Relaxed structures from a DFT study of Al substituting for Si at the coincidence interface of tetragonal MoSi2(110) with O-terminated α-quartz SiO2(0001)

They can include metastable forms and reference structures, such as a clean host or a free molecule. Learned potentials proposed many of the starting structures, and made any amorphous part.

A slab (AlMo47O84Si128, net moment 1.7 μB), relaxed in r2SCAN with the first 48 atoms held:
260
Lattice="13.5521 0 0 6.7438 11.755 0 0 0 35.76" pbc="T T F"
Si 11.735 5.017 15.068
Si 16.52 6.663 15.313
Si 7.005 3.799 15.428
Si 12.997 10.16 15.391
Si 10.858 0.272 15.528
Si 2.146 1.629 15.549
O 11.549 3.495 15.582
Si 7.978 8.313 15.636
O 16.354 5.294 16.173
O 13.618 8.91 16.209
O 2.365 0.235 16.319
O 11.591 6.006 16.345
O 16.378 7.924 16.29
O 7.434 2.557 16.372
O 6.739 5.064 16.422
O 17.234 10.795 16.534
O 12.468 11.173 16.567
O 11.331 1.356 16.683
O 1.94 2.75 16.739
O 8.478 7.139 16.692
O 7.2 9.367 16.652
Si 11.523 3.014 17.177
Si 16.282 5.297 17.862
Si 13.972 9.064 17.891
Si 16.12 10.508 17.946
Si 11.7 5.409 17.984
Si 7.162 2.565 18.054
Si 7.144 5.148 18.103
Si 9.457 6.569 18.131
Si 7.121 10.484 18.069
Si 11.685 10.558 18.084
Mo 9.457 11.721 18.245
Si 2.705 2.8 18.276
Mo 13.926 4.008 18.313
Mo 7.139 7.89 18.349
Mo 16.287 7.909 18.286
Mo 18.447 11.67 18.331
Mo 7.171 0.005 18.384
Mo 4.936 3.928 18.43
Mo 9.439 3.941 18.351
Si 13.987 6.564 18.393
Mo 11.673 7.933 18.424
Si 9.317 1.348 18.528
Si 4.974 1.372 18.454
Si 4.962 6.47 18.463
Si 9.544 9.224 18.472
Si 18.451 9.164 18.571
Si 13.327 1.708 18.715
O 4.016 2.941 6.502
O 4.983 1.686 6.689
O 5.432 7.74 6.85
O 13.775 0.628 6.862
O 8.92 5.313 6.885
O 11.01 8.505 6.966
O 15.116 11.378 7.11
O 15.075 5.35 7.188
O 7.625 11.172 7.708
Si 4.432 2.48 7.996
O 8.366 6.207 8.11
O 17.594 9.545 8.065
O 11.449 7.616 8.238
O 15.633 4.367 8.336
Si 5.093 8.265 8.332
Si 9.086 4.779 8.402
O 16.235 9.177 8.428
Si 13.544 0.549 8.46
Si 10.578 8.977 8.452
Si 15.376 10.637 8.485
Si 14.601 5.572 8.723
O 5.465 3.345 8.869
O 3.416 1.703 8.966
O 8.16 3.589 8.964
O 9.075 8.894 8.96
O 12.119 0.212 9.08
O 10.515 4.706 9.111
O 6.395 8.839 9.108
O 13.121 5.209 9.18
O 11.345 10.198 9.182
O 4.346 7.21 9.311
O 14.042 10.127 9.265
O 14.307 1.579 9.435
O 16.226 11.611 9.483
O 15.197 6.769 9.617
Si 6.766 3.547 9.795
Si 7.782 8.754 9.907
Si 11.769 5.091 10.046
Si 2.239 1.772 10.059
Si 12.687 10.221 10.106
Si 10.924 0.047 10.152
Si 16.658 7.014 10.31
O 6.629 4.957 10.573
O 7.83 7.36 10.727
O 6.849 2.323 10.84
O 2.297 3.208 10.78
O 11.478 6.48 10.829
O 10.852 1.416 11.001
O 7.868 9.996 10.951
O 12.666 11.579 10.991
O 2.45 0.576 11.137
O 11.971 3.875 11.102
O 3.41 5.646 11.134
O 12.579 8.935 11.083
O 17.998 10.537 11.127
O 16.55 8.272 11.333
Si 7.286 6.074 11.529
Si 6.497 1.089 11.807
Si 2.719 4.364 11.816
Si 12.039 7.62 11.831
Si 11.323 2.638 11.919
Si 8.499 11.105 11.93
Si 17.295 9.471 12.123
O 8.594 5.432 12.246
O 14.877 4.827 12.497
O 7.88 0.685 12.564
O 6.132 6.503 12.575
O 13.29 7.016 12.647
O 10.001 3.187 12.687
O 3.795 3.758 12.848
O 10.802 8.072 12.794
O 7.25 11.662 12.802
O 5.36 1.564 12.87
O 12.451 2.075 12.943
O 9.649 10.472 12.884
O 16.194 10.281 13.002
O 18.441 8.819 13.081
Si 9.336 4.508 13.334
Si 14.185 5.939 13.437
Si 15.328 11.48 13.645
Si 13.248 0.926 13.744
Si 4.567 2.671 13.743
Si 5.538 7.473 13.715
Si 10.364 9.306 13.743
O 10.549 5.352 14.017
O 15.357 6.734 14.197
O 8.23 4.089 14.431
O 13.206 5.15 14.446
O 11.713 9.811 14.478
O 14.146 10.863 14.54
O 12.171 0.049 14.615
O 9.581 0.607 14.607
O 4.424 6.691 14.581
O 6.829 7.839 14.638
O 14.325 1.654 14.709
O 3.458 1.942 14.671
O 5.637 3.469 14.653
O 9.279 8.839 14.869
Mo 1.568 1.973 20.507
Si 8.339 3.293 20.52
Si 12.813 3.396 20.529
Si 6.067 4.568 20.545
Si 10.569 4.592 20.462
Si 15.078 4.617 20.504
Si 10.582 7.22 20.541
Si 15.123 7.236 20.527
Si 8.278 8.5 20.544
Si 12.829 8.548 20.518
Si 8.317 11.129 20.501
Si 12.837 11.113 20.514
Si 17.317 11.126 20.498
Si 8.299 0.645 20.618
Si 3.799 0.657 20.555
Mo 6.056 1.978 20.63
Mo 10.598 1.962 20.598
Si 3.817 3.318 20.58
Mo 3.804 5.921 20.625
Mo 8.316 5.918 20.553
Mo 12.839 5.933 20.571
Si 6.076 7.204 20.589
Si 17.304 8.51 20.632
Mo 6.063 9.816 20.625
Mo 10.554 9.839 20.634
Mo 15.095 9.82 20.619
Si 12.837 0.566 20.677
Mo 2.673 0.046 22.831
Mo 11.73 0.024 22.846
Si 4.955 1.34 22.816
Si 9.481 1.348 22.811
Si 13.989 1.352 22.82
Si 2.667 2.639 22.818
Si 7.196 2.635 22.849
Si 11.707 2.649 22.836
Mo 9.455 3.946 22.821
Mo 13.969 3.936 22.798
Si 7.203 5.254 22.812
Si 11.702 5.258 22.806
Si 16.225 5.257 22.837
Si 4.914 6.546 22.831
Si 9.425 6.542 22.78
Si 13.95 6.563 22.785
Mo 11.695 7.869 22.813
Si 9.438 9.172 22.805
Si 13.969 9.183 22.793
Si 18.485 9.17 22.85
Si 7.177 10.461 22.841
Si 11.704 10.484 22.835
Si 16.2 10.47 22.805
Mo 7.209 0.034 22.863
Mo 4.933 3.943 22.851
Mo 7.177 7.861 22.853
Mo 16.221 7.862 22.866
Mo 12.842 5.92 25.034
Si 10.578 7.215 25.044
Si 12.814 8.517 25.04
Mo 10.566 9.82 25.045
Si 3.793 0.662 25.07
Si 8.332 0.695 25.128
Si 12.836 0.696 25.096
Mo 1.549 2.004 25.076
Mo 6.061 1.983 25.125
Mo 10.599 2.001 25.085
Si 3.818 3.297 25.143
Si 8.338 3.32 25.094
Si 6.034 4.578 25.104
Si 10.589 4.599 25.122
Si 15.082 4.607 25.053
Mo 3.783 5.89 25.104
Mo 8.316 5.895 25.079
Si 6.048 7.197 25.138
Si 15.087 7.234 25.088
Si 8.306 8.491 25.096
Si 17.345 8.519 25.132
Mo 6.031 9.81 25.112
Mo 15.082 9.839 25.09
Si 8.301 11.112 25.081
Si 12.838 11.148 25.143
Si 17.354 11.139 25.068
Si 12.814 3.298 25.158
Mo 11.704 7.866 27.183
Mo 9.398 11.713 27.216
Mo 11.766 0.013 27.317
Si 13.998 1.236 27.332
Si 2.679 2.441 27.31
Si 7.24 2.674 27.342
Mo 9.469 4.007 27.321
Mo 13.991 3.983 27.254
Si 7.118 5.206 27.298
Si 9.512 6.634 27.318
Si 13.877 6.587 27.312
Mo 7.165 7.811 27.295
Mo 16.18 8.002 27.308
Si 9.468 9.156 27.316
Si 13.871 9.243 27.274
Si 11.615 10.41 27.348
Si 16.257 10.63 27.267
Mo 7.256 0.049 27.351
Si 4.922 1.166 27.359
Si 9.558 1.437 27.353
Mo 4.916 3.88 27.4
Si 11.756 5.309 27.406
Si 16.129 5.483 27.366
Si 7.18 10.392 27.448
Si 4.87 6.528 27.455
Mo 18.488 9.148 27.545
Mo 11.801 2.736 27.812
Si 2.755 3.938 29.094
Si 5.944 2.126 29.223
Si 8.365 5.816 29.166
Si 15.308 9.593 29.164
Si 12.422 1.058 29.534
Al 14.351 2.522 29.478

A slab (Mo47O84Si129, net moment 1.7 μB), relaxed in r2SCAN with the first 48 atoms held:
260
Lattice="13.5521 0 0 6.7438 11.755 0 0 0 35.76" pbc="T T F"
Si 11.735 5.017 15.068
Si 16.52 6.663 15.313
Si 7.005 3.799 15.428
Si 12.997 10.16 15.391
Si 10.858 0.272 15.528
Si 2.146 1.629 15.549
O 11.549 3.495 15.582
Si 7.978 8.313 15.636
O 16.354 5.294 16.173
O 13.618 8.91 16.209
O 2.365 0.235 16.319
O 11.591 6.006 16.345
O 16.378 7.924 16.29
O 7.434 2.557 16.372
O 6.739 5.064 16.422
O 17.234 10.795 16.534
O 12.468 11.173 16.567
O 11.331 1.356 16.683
O 1.94 2.75 16.739
O 8.478 7.139 16.692
O 7.2 9.367 16.652
Si 11.523 3.014 17.177
Si 16.282 5.297 17.862
Si 13.972 9.064 17.891
Si 16.12 10.508 17.946
Si 11.7 5.409 17.984
Si 7.162 2.565 18.054
Si 7.144 5.148 18.103
Si 9.457 6.569 18.131
Si 7.121 10.484 18.069
Si 11.685 10.558 18.084
Mo 9.457 11.721 18.245
Si 2.705 2.8 18.276
Mo 13.926 4.008 18.313
Mo 7.139 7.89 18.349
Mo 16.287 7.909 18.286
Mo 18.447 11.67 18.331
Mo 7.171 0.005 18.384
Mo 4.936 3.928 18.43
Mo 9.439 3.941 18.351
Si 13.987 6.564 18.393
Mo 11.673 7.933 18.424
Si 9.317 1.348 18.528
Si 4.974 1.372 18.454
Si 4.962 6.47 18.463
Si 9.544 9.224 18.472
Si 18.451 9.164 18.571
Si 13.327 1.708 18.715
O 4.024 2.932 6.502
O 4.989 1.675 6.694
O 5.432 7.737 6.849
O 13.779 0.621 6.863
O 8.921 5.308 6.887
O 11.013 8.505 6.966
O 15.118 11.374 7.109
O 15.072 5.353 7.187
O 7.626 11.166 7.712
Si 4.435 2.473 7.997
O 8.366 6.201 8.112
O 17.595 9.542 8.065
O 11.451 7.614 8.237
O 15.632 4.367 8.331
Si 5.093 8.262 8.332
Si 9.086 4.774 8.404
O 16.235 9.174 8.428
Si 13.545 0.545 8.461
Si 10.578 8.974 8.452
Si 15.376 10.634 8.484
Si 14.6 5.572 8.723
O 5.468 3.338 8.871
O 3.416 1.699 8.966
O 8.161 3.582 8.966
O 9.075 8.888 8.959
O 12.118 0.211 9.078
O 10.515 4.701 9.114
O 6.395 8.834 9.109
O 13.12 5.207 9.179
O 11.343 10.195 9.184
O 4.345 7.206 9.31
O 14.04 10.124 9.262
O 14.306 1.576 9.436
O 16.225 11.608 9.483
O 15.195 6.767 9.618
Si 6.767 3.546 9.798
Si 7.782 8.753 9.907
Si 11.769 5.09 10.047
Si 2.238 1.772 10.06
Si 12.687 10.22 10.106
Si 10.923 0.047 10.151
Si 16.657 7.013 10.31
O 6.631 4.961 10.567
O 7.831 7.364 10.736
O 2.297 3.212 10.773
O 11.477 6.482 10.825
O 6.848 2.329 10.852
O 7.869 10.003 10.943
O 10.852 1.419 10.997
O 12.667 11.583 10.986
O 2.45 0.581 11.143
O 11.972 3.878 11.107
O 3.409 5.647 11.138
O 12.58 8.937 11.088
O 17.998 10.539 11.129
O 16.55 8.273 11.33
Si 7.289 6.073 11.529
Si 6.5 1.087 11.809
Si 2.722 4.361 11.815
Si 12.042 7.619 11.83
Si 11.324 2.637 11.919
Si 8.501 11.105 11.929
Si 17.297 9.469 12.122
O 8.596 5.426 12.243
O 14.883 4.819 12.505
O 7.884 0.678 12.56
O 6.135 6.495 12.578
O 13.296 7.008 12.638
O 10.003 3.183 12.69
O 3.804 3.749 12.837
O 10.807 8.066 12.799
O 7.253 11.656 12.807
O 5.365 1.554 12.879
O 12.453 2.07 12.94
O 9.652 10.465 12.878
O 16.198 10.277 13.007
O 18.445 8.816 13.076
Si 9.337 4.506 13.334
Si 14.188 5.936 13.437
Si 15.33 11.477 13.645
Si 13.249 0.923 13.745
Si 4.57 2.666 13.742
Si 5.539 7.47 13.714
Si 10.366 9.303 13.742
O 10.548 5.351 14.018
O 15.357 6.734 14.197
O 8.229 4.088 14.43
O 13.205 5.15 14.446
O 11.713 9.812 14.478
O 14.146 10.862 14.539
O 12.171 0.048 14.615
O 9.581 0.607 14.607
O 4.424 6.691 14.581
O 6.829 7.838 14.638
O 14.324 1.654 14.71
O 3.457 1.943 14.67
O 5.636 3.469 14.654
O 9.278 8.84 14.868
Mo 1.568 1.973 20.508
Si 8.339 3.293 20.519
Si 12.813 3.396 20.528
Si 6.067 4.568 20.545
Si 10.569 4.592 20.462
Si 15.079 4.617 20.503
Si 10.582 7.22 20.541
Si 15.123 7.236 20.526
Si 8.278 8.5 20.545
Si 12.829 8.548 20.517
Si 8.317 11.128 20.501
Si 12.837 11.113 20.514
Si 17.316 11.126 20.498
Si 8.299 0.644 20.617
Si 3.799 0.657 20.555
Mo 6.056 1.977 20.63
Mo 10.599 1.962 20.598
Si 3.817 3.318 20.58
Mo 3.804 5.921 20.625
Mo 8.316 5.917 20.553
Mo 12.839 5.933 20.571
Si 6.076 7.204 20.589
Si 17.304 8.51 20.632
Mo 6.063 9.816 20.626
Mo 10.553 9.839 20.634
Mo 15.095 9.82 20.619
Si 12.837 0.565 20.677
Mo 2.672 0.047 22.833
Mo 11.731 0.025 22.848
Si 4.955 1.339 22.816
Si 9.48 1.348 22.811
Si 13.989 1.351 22.819
Si 2.667 2.639 22.816
Si 7.195 2.635 22.849
Si 11.706 2.649 22.833
Mo 9.454 3.945 22.821
Mo 13.969 3.936 22.8
Si 7.202 5.254 22.812
Si 11.702 5.259 22.805
Si 16.225 5.257 22.834
Si 4.915 6.547 22.832
Si 9.425 6.541 22.781
Si 13.951 6.563 22.783
Mo 11.696 7.868 22.814
Si 9.437 9.172 22.805
Si 13.97 9.182 22.793
Si 7.177 10.46 22.843
Si 11.705 10.483 22.834
Si 16.201 10.47 22.805
Mo 7.209 0.033 22.862
Mo 4.933 3.942 22.851
Mo 7.177 7.862 22.853
Mo 16.221 7.862 22.865
Si 18.486 9.171 22.85
Mo 12.843 5.918 25.035
Si 10.577 7.215 25.044
Si 12.816 8.516 25.041
Mo 10.566 9.82 25.045
Si 3.795 0.661 25.069
Si 8.331 0.694 25.126
Si 12.833 0.699 25.094
Mo 1.547 2.008 25.08
Mo 6.06 1.984 25.126
Mo 10.597 2.002 25.083
Si 3.82 3.3 25.14
Si 8.335 3.319 25.092
Si 6.034 4.579 25.107
Si 10.588 4.598 25.119
Si 15.089 4.612 25.053
Mo 3.788 5.892 25.097
Mo 8.316 5.894 25.081
Si 6.048 7.198 25.139
Si 15.09 7.234 25.086
Si 8.306 8.489 25.097
Si 17.348 8.519 25.132
Mo 6.032 9.812 25.117
Mo 15.085 9.837 25.09
Si 8.301 11.111 25.082
Si 12.839 11.146 25.141
Si 17.354 11.138 25.073
Si 12.813 3.299 25.154
Mo 11.706 7.865 27.182
Mo 9.405 11.708 27.212
Mo 7.255 0.043 27.343
Mo 11.765 0.026 27.316
Si 14.002 1.224 27.321
Si 2.697 2.442 27.296
Si 7.245 2.67 27.34
Mo 9.465 4.002 27.319
Mo 13.985 3.988 27.261
Si 7.106 5.208 27.306
Si 9.509 6.634 27.319
Si 13.886 6.589 27.307
Mo 7.163 7.812 27.294
Mo 16.184 7.993 27.305
Si 9.467 9.153 27.313
Si 13.88 9.239 27.279
Si 11.621 10.407 27.345
Si 16.256 10.627 27.272
Si 4.925 1.16 27.365
Si 9.551 1.429 27.35
Mo 4.898 3.886 27.407
Si 11.752 5.315 27.395
Si 16.148 5.463 27.371
Si 4.864 6.528 27.456
Si 7.176 10.39 27.453
Mo 18.487 9.149 27.552
Mo 11.783 2.74 27.813
Si 2.621 3.901 29.118
Si 5.96 2.124 29.216
Si 8.374 5.797 29.165
Si 15.327 9.574 29.173
Si 14.208 2.527 29.34
Si 12.334 1.099 29.585

A slab (AlMo47O84Si128, net moment 1.7 μB), relaxed in r2SCAN with the first 48 atoms held:
260
Lattice="13.5521 0 0 6.7438 11.755 0 0 0 35.76" pbc="T T F"
Si 11.735 5.017 15.068
Si 16.52 6.663 15.313
Si 7.005 3.799 15.428
Si 12.997 10.16 15.391
Si 10.858 0.272 15.528
Si 2.146 1.629 15.549
O 11.549 3.495 15.582
Si 7.978 8.313 15.636
O 16.354 5.294 16.173
O 13.618 8.91 16.209
O 2.365 0.235 16.319
O 11.591 6.006 16.345
O 16.378 7.924 16.29
O 7.434 2.557 16.372
O 6.739 5.064 16.422
O 17.234 10.795 16.534
O 12.468 11.173 16.567
O 11.331 1.356 16.683
O 1.94 2.75 16.739
O 8.478 7.139 16.692
O 7.2 9.367 16.652
Si 11.523 3.014 17.177
Si 16.282 5.297 17.862
Si 13.972 9.064 17.891
Si 16.12 10.508 17.946
Si 11.7 5.409 17.984
Si 7.162 2.565 18.054
Si 7.144 5.148 18.103
Si 9.457 6.569 18.131
Si 7.121 10.484 18.069
Si 11.685 10.558 18.084
Mo 9.457 11.721 18.245
Si 2.705 2.8 18.276
Mo 13.926 4.008 18.313
Mo 7.139 7.89 18.349
Mo 16.287 7.909 18.286
Mo 18.447 11.67 18.331
Mo 7.171 0.005 18.384
Mo 4.936 3.928 18.43
Mo 9.439 3.941 18.351
Si 13.987 6.564 18.393
Mo 11.673 7.933 18.424
Si 9.317 1.348 18.528
Si 4.974 1.372 18.454
Si 4.962 6.47 18.463
Si 9.544 9.224 18.472
Si 18.451 9.164 18.571
Si 13.327 1.708 18.715
O 4.009 2.946 6.504
O 4.977 1.691 6.683
O 5.429 7.737 6.849
O 13.775 0.626 6.861
O 8.919 5.313 6.885
O 11.011 8.503 6.966
O 15.112 11.374 7.11
O 15.077 5.347 7.19
O 7.626 11.171 7.707
Si 4.433 2.483 7.994
O 8.367 6.208 8.111
O 17.598 9.546 8.065
O 11.451 7.615 8.238
O 15.636 4.367 8.34
Si 5.096 8.266 8.332
Si 9.088 4.781 8.402
O 16.238 9.178 8.43
Si 13.547 0.549 8.459
Si 10.581 8.978 8.452
Si 15.378 10.637 8.485
Si 14.604 5.573 8.724
O 5.471 3.346 8.862
O 3.423 1.704 8.969
O 8.165 3.59 8.967
O 9.079 8.896 8.963
O 12.123 0.215 9.082
O 10.519 4.708 9.107
O 6.4 8.839 9.104
O 13.124 5.21 9.182
O 11.35 10.199 9.178
O 4.35 7.212 9.315
O 14.047 10.127 9.271
O 14.311 1.581 9.431
O 16.229 11.614 9.479
O 15.199 6.772 9.615
Si 6.768 3.547 9.794
Si 7.784 8.753 9.907
Si 11.77 5.091 10.046
Si 2.242 1.771 10.059
Si 12.689 10.221 10.106
Si 10.926 0.047 10.151
Si 16.66 7.015 10.311
O 6.629 4.955 10.574
O 7.831 7.358 10.726
O 6.848 2.321 10.837
O 2.3 3.206 10.782
O 11.477 6.479 10.83
O 10.852 1.414 11.004
O 7.867 9.994 10.953
O 12.665 11.578 10.993
O 2.451 0.574 11.135
O 11.971 3.874 11.101
O 3.41 5.645 11.133
O 12.577 8.934 11.082
O 17.998 10.535 11.125
O 16.55 8.271 11.336
Si 7.286 6.074 11.528
Si 6.496 1.09 11.807
Si 2.718 4.365 11.816
Si 12.038 7.621 11.831
Si 11.322 2.638 11.919
Si 8.498 11.105 11.93
Si 17.295 9.471 12.123
O 8.593 5.433 12.248
O 14.874 4.83 12.493
O 7.878 0.687 12.566
O 6.131 6.505 12.572
O 13.288 7.018 12.649
O 10 3.188 12.686
O 10.8 8.073 12.794
O 7.249 11.664 12.8
O 5.357 1.567 12.868
O 12.451 2.077 12.945
O 3.792 3.762 12.852
O 9.648 10.473 12.886
O 16.194 10.284 13.001
O 18.441 8.822 13.083
Si 9.336 4.509 13.334
Si 14.184 5.94 13.437
Si 15.327 11.482 13.645
Si 13.247 0.927 13.744
Si 4.566 2.672 13.743
Si 5.537 7.474 13.715
Si 10.364 9.307 13.743
O 10.549 5.352 14.017
O 15.357 6.734 14.196
O 8.231 4.088 14.432
O 13.206 5.149 14.446
O 11.714 9.811 14.477
O 14.146 10.862 14.54
O 12.171 0.049 14.614
O 9.581 0.608 14.608
O 4.424 6.691 14.581
O 6.829 7.839 14.638
O 14.325 1.654 14.709
O 3.459 1.942 14.672
O 5.637 3.47 14.653
O 9.279 8.84 14.87
Mo 1.567 1.97 20.504
Si 8.336 3.29 20.507
Si 12.814 3.394 20.53
Si 6.065 4.568 20.54
Si 10.572 4.593 20.454
Si 15.077 4.617 20.504
Si 10.586 7.225 20.547
Si 15.122 7.237 20.523
Si 12.827 8.549 20.524
Si 8.318 11.126 20.508
Si 12.834 11.11 20.518
Si 17.314 11.126 20.497
Si 8.296 0.641 20.62
Si 3.796 0.652 20.561
Mo 6.053 1.974 20.628
Mo 10.599 1.962 20.6
Si 3.813 3.316 20.573
Mo 3.803 5.922 20.62
Mo 8.319 5.919 20.551
Mo 12.838 5.934 20.566
Si 6.077 7.208 20.587
Si 8.281 8.504 20.55
Si 17.303 8.514 20.624
Mo 6.065 9.82 20.629
Mo 10.551 9.836 20.643
Mo 15.091 9.821 20.625
Si 12.838 0.566 20.678
Mo 2.67 0.045 22.847
Si 4.946 1.33 22.815
Si 9.478 1.342 22.803
Si 13.993 1.354 22.822
Si 2.666 2.638 22.804
Si 7.186 2.629 22.829
Si 11.711 2.644 22.839
Mo 4.929 3.941 22.838
Mo 9.453 3.942 22.803
Mo 13.971 3.94 22.798
Si 7.199 5.255 22.788
Si 11.716 5.261 22.783
Si 16.224 5.254 22.833
Si 4.916 6.549 22.82
Si 9.427 6.551 22.774
Si 13.949 6.564 22.768
Mo 11.705 7.865 22.834
Mo 16.221 7.865 22.849
Si 9.445 9.176 22.836
Si 13.962 9.184 22.811
Si 18.49 9.175 22.835
Si 16.197 10.468 22.819
Mo 7.203 0.029 22.872
Mo 11.723 0.03 22.851
Mo 7.179 7.862 22.858
Si 7.179 10.459 22.871
Si 11.699 10.477 22.861
Si 8.334 3.304 25.043
Si 10.553 4.599 25.013
Mo 12.855 5.905 25.047
Si 15.098 7.243 25.009
Si 3.78 0.631 25.099
Si 8.329 0.692 25.128
Si 12.843 0.683 25.073
Mo 1.552 2.004 25.07
Mo 6.053 1.983 25.103
Mo 10.6 2.024 25.107
Si 3.808 3.283 25.136
Si 6.031 4.569 25.066
Si 15.088 4.599 25.091
Mo 3.795 5.884 25.084
Mo 8.312 5.889 25.059
Si 6.059 7.206 25.141
Si 10.602 7.223 25.053
Si 8.309 8.485 25.134
Si 12.819 8.535 25.14
Si 17.386 8.533 25.091
Mo 6.038 9.809 25.113
Mo 10.546 9.803 25.079
Mo 15.088 9.839 25.106
Si 8.288 11.108 25.129
Si 17.359 11.139 25.085
Si 12.819 3.302 25.183
Si 12.837 11.139 25.191
Si 11.654 5.196 27.146
Si 13.915 1.537 27.217
Si 7.247 2.668 27.227
Si 7.108 5.173 27.233
Si 9.507 6.605 27.23
Si 14.042 6.665 27.235
Mo 16.291 7.971 27.195
Mo 11.76 0.095 27.255
Si 4.869 1.174 27.305
Mo 9.454 4.004 27.267
Mo 11.764 7.737 27.309
Si 16.263 10.666 27.275
Mo 9.273 11.732 27.314
Mo 7.249 0.131 27.372
Si 9.547 1.429 27.423
Si 2.676 2.456 27.362
Mo 4.926 3.84 27.378
Mo 13.956 4.069 27.356
Si 16.267 5.463 27.367
Si 4.923 6.573 27.388
Mo 7.203 7.707 27.353
Si 9.528 9.14 27.397
Si 7.134 10.19 27.372
Si 14.032 9.262 27.495
Al 11.671 10.396 27.527
Mo 11.729 2.688 27.852
Mo 18.301 9.185 28.006
Si 0.335 0.089 29.035
Si 6.066 2.058 29.135
Si 2.641 3.957 29.088
Si 8.367 5.796 29.093
Si 12.767 5.86 29.088
Si 15.887 9.427 29.29
